Simulation summary

DFT-r2SCAN run on Cu1 Mn1 N1 (001) in P4/mmm, tetragonal finished: surface formation energy = 1.23 J/m^2
DFT-r2SCAN run on Fe4 Nb1 Sn2 Ti1 (101) in P4/mmm, tetragonal finished: surface formation energy = 1.98 J/m^2
DFT-r2SCAN run on Al2 Cu1 Fe2 in I4/mmm, tetragonal finished: theoretical density = 6.06 g/cm3, formation energy ΔEcp relative to the most competing phases = 17 meV atom⁻¹, atomization energy per atom = 4.30 eV/atom, N(EF) = 0.34 per eV per atom
DFT-PBEsol run on Cr1 Nb1 Sn4 in F222, orthorhombic finished: total magnetic moment per atom = 0.00 μB per atom
a test of r2SCAN's magnetic order (no splitting calculated) run on Sc3MoN4 in P2/c (remark: not an altermagnet) finished: average altermagnetic spin splitting (HSE06) = 0.000 eV
DFT-r2SCAN run on Ca2 O6 Ta1 W1 (112) in P2_1/c, monoclinic finished: surface formation energy = 1.38 J/m^2
DFT-r2SCAN run on As1 Ba1 Ga1 Ge1 Mn1 Ni3 Zn1 in P4/nmm, tetragonal finished: theoretical density = 6.93 g/cm3, formation energy ΔEcp relative to the most competing phases = 70 meV atom⁻¹, atomization energy per atom = 3.87 eV/atom, N(EF) = 0.55 per eV per atom
DFT-r2SCAN run on Mo1 O6 Ru1 Sc1 in C2, monoclinic finished: E_form = -2.26 eV/atom